First-principles data

Q: What does HSE06@PBE give for Pb5Zn3S7Se in P3m1?
A: The computed energy gap is 1.3 eV.

Task: estimate the DFT-PBEsol result for InCuS in Pma2.
Answer: computed energy gap 0.0 eV